[transition-state theory on optB88-vdW//r²SCAN+rVV10 (no better than guessing on published processes)] bare W(110) against amorphous Si3N4 having 4.3 NH2 and 4.3 NH sites per nm², initial uptake of MoCl5 after the inhibitor 1,2,4-triazole (100 Pa; a layer with a one-molecule gap in each cell wherever it stays), under 10 Pa of precursor (remark: r2SCAN+rVV10 missed its lab check on sticking probabilities; first steps on ideal surfaces, not a film's selectivity; one patch of a glass that a learned potential made; the slab has a lower form; this approach missed its lab check on selectivity; uptake on Si3N4 may be too high; uptake on W(110) may be too high): log10(R_W(110)/R_Si3N4) for uptake at 250 °C = 0.0, log10(R_W(110)/R_Si3N4) for uptake at 400 °C = 3.8, log10(R_W(110)/R_Si3N4) for uptake at 550 °C = 4.0